r2SCAN+rVV10 gives FeSe [Fm$\bar{3}$m, no. 225] (remark: not the ground state) an average DOS within approximately ±0.2 eV of the Fermi level of 1.520 states/eV per atom, a Fermi velocity averaged over the Fermi surface of 1.951 10⁵ m/s, an electron spin polarization in an energy window around E$_{F}$ of -76.97 % and a largest local magnetic moment (spin contribution) of 3.557 μB.
DFT (LDA) gives GeSi$_{3}$C$_{3}$Sn [Pm, no. 6] (-0.8% biaxial strain in the (010) plane) an average volume per atom of 13.5 Å³/atom.
HSE06@PBE predicts that SnSiSe4 [C2] (+0.5% biaxial strain in the (001) plane) has a computed direct gap E$_{g}$,dir of 1.780 eV.
CHGNet 0.3.0 (machine-learned potential) gives Ag$_{5}$CuGaSn [Pmm2, no. 25] (+1.5% uniaxial strain along [100], other dimensions held) an energy relative to the unstrained structure of 1.191 meV per atom and a uniaxial stress σ (positive in tension) of 1.360 GPa.
DFT (PBE) gives NaCl-type SmO (at 3 GPa) (remark: without LO-TO splitting) a highest phonon wavenumber at q = 0 (without LO–TO splitting) of 289 cm⁻¹.
optB88-vdW predicts that Zn$_{2}$SnSiO$_{6}$ [R3, no. 146] (+1% biaxial strain in the (0001) plane) has an effective mass of electrons of 0.24 m_0.
DFT (PBE) gives NbNiAl2 [I-4m2] (on the lattice of NbRuAl2) an average DOS within approximately ±0.2 eV of the Fermi level of 0.869 states/eV per atom, a Fermi velocity averaged over the Fermi surface of 2.697 10⁵ m/s and a largest local magnetic moment (spin contribution) of 0.000 μB.
HSE06@PBE gives Ga$_{2}$AlAs$_{3}$ [Cm, no. 8] (-0.5% uniaxial strain along [100]) a computed band gap of 1.16 eV.
DFT (PBEsol) gives ZrWSi [P$\bar{6}$2m, no. 189] (at 3 GPa) a computed band gap of 0.00 eV.
DFT (r2SCAN) gives CdZn$_{2}$SSe$_{2}$ [P3m1, no. 156] a formation enthalpy of -0.84 eV/atom.
MACE-MPA-0 (machine-learned potential) predicts that In$_{5}$B$_{2}$Sb$_{7}$ [R3m, no. 160] (remark: without LO-TO splitting) has a highest phonon wavenumber at q = 0 (without LO–TO splitting) of 470 cm⁻¹.
HSE06@PBE gives NaLaZr$_{2}$O$_{6}$ [Pmma, no. 51] (+3.6% biaxial strain in the (010) plane) a computed band gap of 5.30 eV.
DFT (PBEsol) predicts that InGa$_{2}$N$_{2}$As [P3m1, no. 156] has an average DOS within approximately ±0.2 eV of the Fermi level of 0.094 states/eV per atom.
SevenNet-l3i5 (machine-learned potential) gives Mg$_{4}$ZrGeO$_{8}$ [C2/m, no. 12] a wavenumber of the lowest-lying optical phonon at the Brillouin zone centre (negative if imaginary) of 97.74 cm⁻¹.
SevenNet-0 (machine-learned potential) gives ZrTi$_{3}$O$_{8}$ [C222, no. 21] an average volume per atom of 12.5 Å³/atom.
PBE+D3(BJ) gives WSSe [P$\bar{6}$m2, no. 187] (remark: doubtful) a static k value of 12.7.